Relaxed structures from a DFT study of interstitial H near the interface of amorphous HfO2 on monolayer WS2

They can include metastable forms and reference structures, such as a clean host or a free molecule. Learned potentials proposed many of the starting structures, and made any amorphous part.

A periodic cell (H9Hf46O96S32W16, charge +1), relaxed in r2SCAN+rVV10:
199
Lattice="12.6808 0 0 0 10.9819 0 0 0 19.6542" pbc="T T T"
S 1.408 1.411 1.525
S 4.561 1.414 1.528
S 7.731 1.409 1.499
S 10.926 1.415 1.527
S 6.145 4.148 1.507
S 9.342 4.136 1.51
S 12.514 4.141 1.517
S 2.984 4.151 1.549
S 1.414 6.896 1.51
S 4.548 6.919 1.545
S 7.734 6.898 1.495
S 10.922 6.882 1.48
S 3 9.66 1.517
S 6.15 9.657 1.531
S 9.335 9.667 1.505
S 12.523 9.653 1.483
W 10.935 8.721 3.032
W 2.982 0.496 3.097
W 6.156 0.499 3.086
W 9.321 0.504 3.068
W 12.505 0.481 3.079
W 1.403 3.233 3.106
W 4.577 3.241 3.096
W 7.74 3.241 3.062
W 10.923 3.244 3.091
W 2.984 5.986 3.1
W 6.157 5.984 3.067
W 9.325 5.981 3.051
W 12.507 5.982 3.066
W 1.412 8.727 3.066
W 4.574 8.744 3.097
W 7.738 8.727 3.062
S 7.74 1.42 4.64
S 10.898 1.398 4.647
S 6.174 4.166 4.635
S 9.322 4.163 4.633
S 1.398 6.904 4.647
S 4.588 6.903 4.643
S 7.746 6.899 4.625
S 10.902 6.899 4.598
S 9.344 9.62 4.581
S 12.505 9.617 4.61
S 1.382 1.391 4.652
S 4.575 1.408 4.657
S 2.999 4.157 4.672
S 12.499 4.172 4.654
S 2.98 9.642 4.656
S 6.173 9.648 4.655
H 9.058 10.131 6.676
H 11.298 7.344 6.971
O 2.598 1.978 7.223
H 9.001 3.347 7.175
H 4.606 2.73 7.306
O 11.944 10.629 7.309
O 12.157 2.561 7.407
H 5.494 6.666 7.361
O 12.154 7.436 7.409
O 9.187 10.776 7.382
O 3.534 6.76 7.502
Hf 10.801 1.179 7.584
O 5.166 3.491 7.572
O 1.699 4.801 7.683
O 6.003 6.05 7.915
O 4.292 9.71 7.862
O 8.961 2.781 7.966
O 1.887 9.709 8.028
Hf 3.706 4.905 8.236
Hf 3.09 0.416 8.336
O 5.183 1.006 8.283
Hf 1.191 2.851 8.338
O 11.034 4.933 8.425
O 7.52 8.893 8.469
Hf 12.626 9.22 8.46
Hf 0.118 5.78 8.621
Hf 6.67 2.458 8.726
Hf 3.213 8.191 8.757
Hf 5.947 10.124 8.909
O 1.27 7.471 9.144
O 7.495 0.632 9.254
O 1.144 1.126 9.32
Hf 7.106 6.977 9.337
O 9.024 6.374 9.399
O 10.668 8.792 9.413
Hf 9.076 10.015 9.403
O 10.479 0.671 9.467
O 3.101 3.306 9.508
O 7.365 4.373 9.527
Hf 9.561 4.358 9.632
O 5.262 8.1 9.672
O 0.716 4.214 10.02
O 3.609 5.73 10.06
O 3.189 0.097 10.329
O 0.425 9.673 10.399
O 5.92 2.49 10.535
O 12.124 6.503 10.457
O 11.112 3.183 10.599
O 8.384 8.503 10.844
O 5.814 10.552 10.843
O 3.026 8.253 10.912
O 8.53 2.636 10.952
Hf 10.15 7.318 10.951
O 6.502 6.235 11.149
Hf 1.157 0.491 11.221
Hf 0.831 7.875 11.249
Hf 10.299 1.547 11.326
Hf 2.748 4.048 11.345
O 8.85 10.898 11.317
O 10.183 5.31 11.397
Hf 4.573 6.881 11.443
Hf 7.091 1.05 11.493
Hf 6.759 4.155 11.56
Hf 12.138 4.673 11.674
Hf 4.029 10.126 11.886
O 1.455 5.577 11.971
O 1.767 2.32 12.066
O 11.568 8.236 12.129
O 12.027 0.758 12.217
O 4.77 4.466 12.151
O 5.27 8.568 12.511
O 2.074 10.273 12.543
Hf 8.216 9.287 12.777
O 6.785 2.473 13.033
O 8.123 4.684 13.031
O 9.229 7.388 12.998
O 4.538 0.585 13.075
O 1.42 7.928 13.111
O 9.755 1.703 13.289
O 3.702 6.625 13.289
O 7.156 10.909 13.253
O 12.283 3.585 13.376
O 9.915 9.827 13.534
O 2.731 4.068 13.634
O 12.138 6.154 13.669
Hf 1.735 6.103 14.046
Hf 11.01 7.957 14.084
Hf 11.136 0.374 14.165
Hf 1.311 2.614 14.155
O 5.971 5.991 14.215
Hf 8.495 3.037 14.293
Hf 8.017 6.292 14.411
Hf 5.044 7.833 14.406
O 7.187 8.332 14.443
Hf 1.575 9.482 14.436
Hf 5.854 0.891 14.494
Hf 4.568 4.524 14.462
O 12.21 9.605 14.575
O 1.694 0.573 14.697
O 3.526 9.118 14.885
O 4.749 2.542 15.118
Hf 11.521 4.796 15.203
O 9.958 6.192 15.153
O 0.895 4.571 15.337
O 12.411 1.783 15.36
O 1.349 7.551 15.441
O 7.491 1.811 15.543
O 10.148 3.284 15.464
O 7.779 4.543 15.521
O 3.337 5.75 15.559
O 5.683 10.259 15.669
O 10.145 0.559 15.832
O 9.889 8.73 15.905
O 2.246 2.631 16.119
O 11.949 6.572 16.436
O 5.212 7.791 16.433
O 7.823 6.935 16.502
O 5.259 4.521 16.612
Hf 1.261 0.752 16.744
Hf 7.07 8.901 16.653
O 1.61 9.698 16.689
Hf 3.862 9.526 16.901
Hf 11.195 2.108 17.058
Hf 4.211 2.503 17.1
Hf 10.13 7.128 17.134
O 11.792 4.107 17.181
O 8.052 10.55 17.181
O 3.323 0.56 17.31
Hf 1.201 4.014 17.313
Hf 7.173 5.082 17.349
Hf 0.789 7.748 17.299
O 12.042 0.147 17.425
Hf 10.229 10.201 17.385
Hf 7.729 1.581 17.513
Hf 3.773 6.004 17.498
O 5.778 1.585 17.9
O 1.584 5.943 17.903
O 3.029 7.931 17.854
O 0.524 2.242 18.03
O 11.553 8.483 17.973
O 3.222 4.014 18.089
O 9.723 1.293 18.218
O 7.81 3.454 18.166
O 5.622 9.488 18.176
O 9.139 5.675 18.257
O 8.885 8.523 18.272
H 5.808 10.373 18.529
O 5.653 6.073 18.554
H 9.517 4.888 18.668
H 5.821 6.849 19.102
H 8.759 8.341 19.209

A periodic cell (H9Hf46O96S32W16, charge +1), relaxed in r2SCAN+rVV10:
199
Lattice="12.6808 0 0 0 10.9819 0 0 0 19.6542" pbc="T T T"
S 1.341 1.594 1.494
S 4.5 1.601 1.498
S 7.671 1.592 1.485
S 10.858 1.6 1.512
S 2.922 4.334 1.526
S 6.089 4.322 1.501
S 9.276 4.307 1.508
S 12.44 4.318 1.504
S 1.346 7.07 1.486
S 4.491 7.092 1.515
S 7.67 7.063 1.471
S 10.855 7.051 1.462
S 2.933 9.838 1.484
S 6.086 9.842 1.5
S 12.455 9.831 1.452
S 9.273 9.85 1.469
W 9.258 0.679 3.049
W 12.44 0.659 3.05
W 9.26 6.157 3.037
W 1.343 8.906 3.035
W 7.679 8.901 3.023
W 10.868 8.899 3.002
W 2.919 0.683 3.061
W 6.09 0.683 3.06
W 1.338 3.414 3.081
W 4.512 3.419 3.076
W 7.677 3.416 3.06
W 10.858 3.419 3.086
W 2.923 6.166 3.076
W 6.093 6.164 3.053
W 12.441 6.158 3.051
W 4.51 8.92 3.06
S 9.276 9.792 4.548
S 1.317 1.571 4.615
S 4.507 1.586 4.633
S 7.674 1.588 4.627
S 10.841 1.562 4.639
S 2.933 4.335 4.649
S 6.101 4.344 4.626
S 9.258 4.343 4.629
S 12.44 4.346 4.644
S 1.337 7.087 4.622
S 4.519 7.086 4.626
S 7.683 7.085 4.601
S 10.838 7.083 4.58
S 2.912 9.831 4.614
S 6.117 9.825 4.611
S 12.437 9.794 4.581
H 4.725 9.062 6.643
H 8.923 10.098 6.721
H 11.282 7.258 7.015
O 2.462 1.871 7.172
H 9.059 3.33 7.176
H 6.343 5.365 7.435
O 12.157 7.351 7.416
O 11.992 10.614 7.401
O 9.2 10.716 7.405
O 4.482 9.443 7.496
Hf 10.765 1.14 7.616
O 12.162 2.469 7.611
O 6.668 6.268 7.592
O 3.636 6.621 7.617
O 5.331 3.793 7.749
O 1.629 4.612 7.68
O 9.003 2.741 7.948
O 1.953 9.563 7.903
Hf 3.107 0.291 8.096
O 5.136 0.946 8.136
Hf 3.645 4.739 8.231
O 11.034 4.875 8.392
Hf 1.222 2.711 8.473
O 7.479 8.966 8.506
Hf 12.647 9.132 8.454
Hf 0.119 5.679 8.604
Hf 6.553 2.515 8.68
Hf 3.255 8.106 8.813
Hf 5.903 10.189 8.97
O 1.317 7.364 9.131
O 7.43 0.631 9.271
Hf 7.165 7.044 9.289
O 9.074 6.34 9.424
O 10.684 8.784 9.407
Hf 9.06 10.008 9.435
O 10.455 0.664 9.497
O 1.571 0.933 9.463
O 3.091 3.172 9.554
O 7.442 4.268 9.553
Hf 9.572 4.332 9.625
O 5.252 7.94 9.683
O 3.836 10.287 9.776
O 0.733 4.134 10.079
O 3.589 5.571 10.098
O 12.122 6.432 10.426
O 0.49 9.582 10.38
O 5.884 2.453 10.541
O 11.109 3.138 10.618
O 8.431 8.476 10.838
Hf 10.165 7.285 10.948
O 3.032 8.067 10.961
O 6.101 10.298 10.957
O 8.509 2.605 11.075
O 6.557 6.149 11.11
Hf 0.868 7.742 11.236
Hf 1.041 0.399 11.328
O 8.84 10.888 11.339
Hf 10.237 1.534 11.367
Hf 2.721 3.992 11.351
O 10.188 5.271 11.421
Hf 4.62 6.691 11.438
Hf 7.053 1.031 11.529
Hf 6.804 4.109 11.562
Hf 12.116 4.63 11.7
Hf 4.176 9.921 11.75
O 1.433 5.558 11.98
O 1.722 2.235 12.078
O 11.605 8.172 12.127
O 11.964 0.673 12.237
O 4.787 4.447 12.169
O 2.227 10.284 12.418
O 5.292 8.427 12.517
O 4.713 0.504 12.843
Hf 8.183 9.263 12.76
O 9.223 7.361 13
O 6.752 2.469 13.077
O 8.142 4.648 13.061
O 1.444 7.921 13.1
O 9.768 1.679 13.345
O 3.697 6.534 13.304
O 7.26 10.929 13.342
O 12.26 3.537 13.395
O 9.905 9.77 13.527
O 2.71 4.013 13.612
O 12.141 6.114 13.682
Hf 1.727 6.07 14.051
Hf 11.006 7.925 14.07
Hf 11.09 0.312 14.207
Hf 1.289 2.576 14.159
O 5.978 5.926 14.226
Hf 8.475 2.999 14.321
Hf 4.557 4.471 14.441
Hf 8.022 6.262 14.416
Hf 5.021 7.741 14.416
O 7.164 8.295 14.442
Hf 1.598 9.45 14.411
Hf 5.827 0.855 14.453
O 1.69 0.532 14.643
O 12.225 9.567 14.551
O 3.534 9.079 14.869
O 4.691 2.474 15.089
Hf 11.511 4.763 15.222
O 9.963 6.173 15.161
O 0.889 4.533 15.341
O 12.4 1.716 15.37
O 1.345 7.522 15.429
O 10.14 3.249 15.499
O 7.799 4.519 15.546
O 7.437 1.786 15.563
O 3.333 5.699 15.559
O 5.66 10.247 15.67
O 10.106 0.522 15.865
O 9.9 8.712 15.923
O 2.222 2.581 16.115
O 5.204 7.751 16.433
O 11.955 6.524 16.456
O 7.816 6.916 16.512
O 5.256 4.455 16.605
Hf 7.054 8.877 16.632
Hf 1.239 0.71 16.728
O 1.606 9.663 16.651
Hf 3.857 9.494 16.89
Hf 11.178 2.071 17.072
Hf 4.203 2.457 17.091
Hf 10.135 7.103 17.14
O 11.791 4.066 17.196
O 8.032 10.509 17.216
O 3.305 0.518 17.298
Hf 1.194 3.968 17.317
Hf 0.79 7.711 17.296
O 12.029 0.104 17.43
Hf 7.162 5.05 17.356
Hf 10.213 10.165 17.425
Hf 7.702 1.545 17.525
Hf 3.758 5.957 17.497
O 3.014 7.895 17.838
O 5.755 1.55 17.924
O 1.586 5.899 17.905
O 0.517 2.192 18.03
O 11.572 8.447 17.982
O 3.213 3.961 18.084
O 9.708 1.262 18.237
O 7.788 3.422 18.179
O 9.135 5.643 18.248
O 5.609 9.435 18.17
O 8.915 8.49 18.301
H 5.801 10.31 18.542
O 5.627 6.044 18.553
H 9.515 4.857 18.659
H 5.789 6.848 19.063
H 8.773 8.267 19.226

A periodic cell (H9Hf46O96S32W16, charge +1), relaxed in r2SCAN+rVV10:
199
Lattice="12.6808 0 0 0 10.9819 0 0 0 19.6542" pbc="T T T"
S 1.331 1.38 1.503
S 4.492 1.385 1.508
S 7.663 1.383 1.489
S 10.85 1.389 1.517
S 2.91 4.127 1.525
S 6.078 4.126 1.491
S 9.267 4.113 1.498
S 12.437 4.119 1.498
S 1.34 6.872 1.493
S 4.481 6.889 1.525
S 7.664 6.873 1.482
S 10.849 6.86 1.47
S 2.927 9.629 1.497
S 6.081 9.629 1.52
S 9.262 9.643 1.502
S 12.445 9.626 1.47
W 9.253 5.958 3.039
W 1.338 8.702 3.05
W 10.862 8.696 3.026
W 2.909 0.467 3.073
W 6.086 0.472 3.073
W 9.249 0.479 3.062
W 12.429 0.454 3.064
W 1.328 3.206 3.08
W 4.506 3.216 3.071
W 7.667 3.216 3.051
W 10.85 3.221 3.075
W 2.913 5.961 3.079
W 6.086 5.958 3.055
W 12.434 5.957 3.052
W 4.502 8.715 3.079
W 7.667 8.7 3.053
S 1.307 1.364 4.624
S 4.501 1.383 4.633
S 7.666 1.395 4.63
S 10.829 1.379 4.634
S 2.924 4.13 4.641
S 6.095 4.137 4.625
S 9.25 4.139 4.62
S 12.43 4.144 4.635
S 1.328 6.879 4.629
S 4.512 6.876 4.628
S 7.676 6.872 4.612
S 10.832 6.87 4.589
S 2.909 9.616 4.636
S 6.098 9.619 4.642
S 9.269 9.595 4.578
S 12.434 9.594 4.599
H 3.216 2.436 6.675
H 9.001 10.139 6.7
H 11.261 7.438 6.958
O 2.512 2.027 7.196
H 9.037 3.424 7.17
H 5.674 6.6 7.25
O 11.916 10.69 7.296
O 12.097 2.596 7.429
O 12.129 7.521 7.373
O 9.162 10.808 7.376
Hf 10.727 1.228 7.573
O 6.533 6.376 7.636
O 3.716 6.661 7.637
O 1.63 4.758 7.661
O 5.178 3.739 7.78
O 8.979 2.828 7.938
O 4.294 9.766 7.883
O 1.904 9.75 8.006
O 5.112 1.065 8.3
Hf 3.618 4.787 8.345
Hf 3.099 0.437 8.409
O 10.997 5.005 8.355
Hf 12.622 9.29 8.424
Hf 1.023 2.925 8.496
O 7.554 9.006 8.5
Hf 0.079 5.845 8.577
Hf 6.546 2.614 8.682
Hf 3.245 8.207 8.709
Hf 5.97 10.211 8.908
O 1.3 7.495 9.086
O 7.467 0.702 9.265
O 1.131 1.104 9.282
Hf 7.195 7.074 9.315
O 9.091 6.432 9.419
O 10.69 8.855 9.419
Hf 9.09 10.079 9.422
O 10.469 0.737 9.465
O 2.948 3.216 9.611
O 7.446 4.394 9.559
Hf 9.586 4.401 9.62
O 5.297 8.102 9.645
O 0.536 4.275 9.929
O 3.706 5.57 10.213
O 3.182 0.133 10.366
O 0.438 9.707 10.372
O 12.168 6.557 10.453
O 5.917 2.552 10.55
O 11.103 3.205 10.612
O 3.049 8.273 10.827
O 5.784 10.577 10.839
O 8.417 8.54 10.862
O 8.542 2.669 11.039
Hf 10.191 7.36 10.96
O 6.509 6.226 11.139
Hf 1.159 0.51 11.225
Hf 0.863 7.936 11.208
O 8.86 10.938 11.331
Hf 10.294 1.579 11.355
O 10.224 5.352 11.396
Hf 4.631 6.968 11.373
Hf 7.091 1.085 11.463
Hf 2.953 3.994 11.504
Hf 6.845 4.17 11.585
Hf 12.162 4.695 11.698
Hf 4.046 10.172 11.938
O 1.507 5.418 11.988
O 1.795 2.297 12.107
O 11.618 8.268 12.144
O 12.04 0.762 12.216
O 4.885 4.284 12.316
O 5.263 8.603 12.536
O 2.057 10.245 12.519
Hf 8.241 9.3 12.79
O 9.265 7.399 13.009
O 4.526 0.639 13.102
O 6.846 2.451 13.07
O 8.194 4.686 13.065
O 1.482 7.885 13.067
O 3.746 6.576 13.192
O 7.135 10.893 13.218
O 9.801 1.703 13.33
O 12.294 3.566 13.39
O 9.941 9.834 13.545
O 12.168 6.137 13.641
O 2.794 4.019 13.711
Hf 1.795 6.077 14.023
Hf 11.044 7.944 14.088
Hf 11.171 0.365 14.173
Hf 1.328 2.593 14.174
O 6.019 5.966 14.228
Hf 8.531 3.03 14.32
Hf 8.053 6.294 14.424
Hf 5.037 7.762 14.394
O 7.193 8.327 14.436
Hf 1.598 9.451 14.422
Hf 5.904 0.896 14.498
Hf 4.651 4.471 14.497
O 12.241 9.586 14.58
O 1.708 0.546 14.696
O 3.561 9.115 14.859
O 4.794 2.509 15.178
Hf 11.56 4.784 15.196
O 9.992 6.174 15.155
O 0.939 4.568 15.339
O 12.44 1.77 15.379
O 1.384 7.533 15.409
O 10.183 3.279 15.495
O 7.804 4.536 15.543
O 3.436 5.819 15.515
O 7.524 1.8 15.576
O 5.711 10.293 15.698
O 10.181 0.546 15.843
O 9.918 8.718 15.904
O 2.267 2.603 16.136
O 11.985 6.578 16.4
O 5.245 7.8 16.413
O 7.855 6.935 16.507
O 5.292 4.513 16.64
Hf 7.093 8.9 16.635
Hf 1.28 0.731 16.75
O 1.64 9.678 16.669
Hf 3.897 9.521 16.883
Hf 11.221 2.105 17.072
Hf 4.234 2.467 17.14
Hf 10.168 7.116 17.131
O 11.828 4.11 17.185
O 8.082 10.539 17.195
O 3.34 0.539 17.335
Hf 1.229 3.998 17.317
Hf 0.825 7.738 17.275
O 12.07 0.133 17.441
Hf 7.204 5.081 17.366
Hf 10.257 10.189 17.387
Hf 7.748 1.569 17.547
Hf 3.807 6 17.486
O 3.065 7.925 17.838
O 1.621 5.935 17.878
O 5.801 1.573 17.958
O 0.544 2.23 18.041
O 11.598 8.462 17.966
O 3.249 4.01 18.085
O 9.748 1.288 18.228
O 7.828 3.449 18.186
O 5.651 9.459 18.175
O 9.177 5.665 18.257
O 8.938 8.512 18.273
O 5.679 6.108 18.55
H 5.838 10.337 18.543
H 9.556 4.877 18.663
H 5.843 6.922 19.041
H 8.814 8.336 19.212

A periodic cell (H9Hf46O96S32W16, net moment 1 μB), relaxed in r2SCAN+rVV10:
199
Lattice="12.6808 0 0 0 10.9819 0 0 0 19.6542" pbc="T T T"
S 7.621 1.531 1.446
S 1.318 1.512 1.509
S 4.48 1.522 1.515
S 6.07 4.247 1.512
S 9.262 4.225 1.522
S 12.417 4.23 1.523
S 2.899 4.25 1.54
S 1.329 6.984 1.502
S 4.475 7.019 1.528
S 7.662 6.996 1.483
S 10.84 6.96 1.47
S 12.455 9.741 1.473
S 2.923 9.758 1.499
S 6.083 9.77 1.516
S 9.283 9.787 1.512
S 10.828 1.498 1.558
W 7.67 8.829 3.041
W 10.897 8.786 3.026
W 2.894 0.604 3.075
W 6.09 0.624 3.075
W 12.447 0.552 3.071
W 9.137 0.662 3.075
W 1.317 3.33 3.1
W 4.49 3.345 3.088
W 7.652 3.321 3.07
W 10.836 3.337 3.107
W 2.908 6.084 3.087
W 6.08 6.091 3.062
W 9.243 6.077 3.052
W 12.416 6.073 3.068
W 1.337 8.819 3.053
W 4.502 8.849 3.072
S 1.3 1.49 4.637
S 4.487 1.51 4.642
S 6.084 4.271 4.632
S 9.234 4.263 4.645
S 1.327 6.997 4.636
S 4.508 7.011 4.632
S 7.67 7.012 4.613
S 10.819 6.986 4.609
S 2.907 9.75 4.628
S 9.28 9.732 4.552
S 12.443 9.703 4.606
S 6.109 9.753 4.627
S 7.614 1.542 4.701
S 10.812 1.471 4.659
S 2.917 4.258 4.663
S 12.419 4.262 4.661
H 4.737 9.138 6.635
H 8.962 10.124 6.681
H 11.362 7.294 6.912
O 2.469 1.914 7.19
H 9.021 3.347 7.16
H 6.339 5.395 7.427
O 12.187 7.386 7.411
O 9.212 10.719 7.399
O 12.012 10.654 7.41
O 4.488 9.479 7.504
Hf 10.767 1.167 7.568
O 12.155 2.504 7.642
O 6.651 6.296 7.61
O 3.638 6.647 7.634
O 1.63 4.641 7.694
O 5.336 3.821 7.765
O 1.962 9.597 7.915
O 8.981 2.781 7.952
Hf 3.12 0.328 8.095
O 5.144 0.982 8.148
Hf 3.647 4.764 8.236
O 11.042 4.909 8.397
Hf 1.221 2.741 8.484
O 7.478 8.991 8.515
Hf 12.658 9.164 8.451
Hf 0.123 5.716 8.6
Hf 6.572 2.547 8.671
Hf 3.261 8.14 8.817
Hf 5.909 10.221 8.974
O 1.325 7.395 9.142
O 7.439 0.655 9.269
Hf 7.168 7.071 9.294
O 9.078 6.371 9.424
O 10.695 8.814 9.411
Hf 9.069 10.038 9.419
O 10.439 0.707 9.469
O 1.58 0.963 9.471
O 3.097 3.201 9.566
O 7.444 4.308 9.56
Hf 9.575 4.361 9.62
O 5.254 7.972 9.694
O 3.841 10.325 9.783
O 0.745 4.165 10.094
O 3.594 5.598 10.108
O 12.127 6.463 10.427
O 0.496 9.612 10.383
O 5.902 2.48 10.539
O 11.118 3.173 10.618
O 8.438 8.504 10.839
Hf 10.17 7.317 10.945
O 3.038 8.099 10.967
O 6.105 10.334 10.962
O 8.521 2.636 11.062
O 6.562 6.182 11.121
Hf 0.873 7.773 11.239
Hf 1.052 0.427 11.329
Hf 10.247 1.56 11.344
O 8.851 10.914 11.333
Hf 2.721 4.026 11.355
O 10.191 5.303 11.42
Hf 4.625 6.721 11.443
Hf 7.072 1.062 11.523
Hf 6.809 4.138 11.563
Hf 12.119 4.664 11.701
Hf 4.182 9.95 11.753
O 1.434 5.596 11.988
O 1.731 2.261 12.085
O 11.61 8.2 12.128
O 11.968 0.703 12.224
O 4.795 4.475 12.175
O 2.232 10.309 12.422
O 5.301 8.459 12.521
Hf 8.187 9.291 12.758
O 4.707 0.525 12.86
O 9.228 7.39 13.002
O 6.765 2.492 13.074
O 8.148 4.674 13.062
O 1.45 7.952 13.104
O 9.773 1.711 13.329
O 3.704 6.566 13.309
O 7.265 10.958 13.34
O 12.269 3.57 13.395
O 9.908 9.8 13.523
O 2.713 4.048 13.615
O 12.145 6.148 13.692
Hf 1.731 6.104 14.057
Hf 11.007 7.957 14.074
Hf 11.092 0.348 14.196
Hf 1.295 2.607 14.161
O 5.985 5.96 14.227
Hf 8.481 3.023 14.324
Hf 4.562 4.507 14.446
Hf 8.03 6.289 14.418
Hf 5.031 7.776 14.422
O 7.174 8.323 14.446
Hf 1.599 9.48 14.416
Hf 5.836 0.88 14.457
O 12.229 9.603 14.54
O 1.697 0.562 14.642
O 3.533 9.098 14.876
O 4.697 2.504 15.081
Hf 11.516 4.794 15.23
O 9.97 6.203 15.165
O 0.894 4.565 15.345
O 12.405 1.745 15.363
O 1.329 7.553 15.434
O 10.148 3.276 15.492
O 7.803 4.546 15.542
O 7.445 1.813 15.57
O 3.334 5.736 15.563
O 5.661 10.263 15.661
O 10.114 0.547 15.853
O 9.919 8.733 15.916
O 2.226 2.612 16.111
O 5.207 7.775 16.438
O 11.957 6.539 16.481
O 7.827 6.943 16.513
O 5.26 4.487 16.591
Hf 7.055 8.898 16.647
Hf 1.243 0.74 16.727
O 1.606 9.692 16.652
Hf 3.859 9.524 16.894
Hf 11.183 2.096 17.071
Hf 4.206 2.49 17.085
O 11.797 4.087 17.196
Hf 10.139 7.131 17.154
O 8.037 10.536 17.191
O 3.308 0.547 17.287
Hf 1.199 3.997 17.322
Hf 0.792 7.739 17.307
O 12.033 0.132 17.419
Hf 7.174 5.075 17.359
Hf 10.217 10.195 17.418
Hf 7.7 1.566 17.541
Hf 3.765 5.99 17.504
O 3.014 7.925 17.834
O 5.749 1.577 17.909
O 1.593 5.928 17.904
O 0.524 2.216 18.024
O 11.573 8.48 17.98
O 3.219 3.993 18.076
O 9.713 1.282 18.222
O 7.796 3.443 18.167
O 9.137 5.662 18.243
O 5.609 9.468 18.166
O 8.914 8.526 18.291
O 5.635 6.04 18.548
H 5.796 10.327 18.576
H 9.509 4.909 18.718
H 5.796 6.746 19.187
H 8.8 8.402 19.241
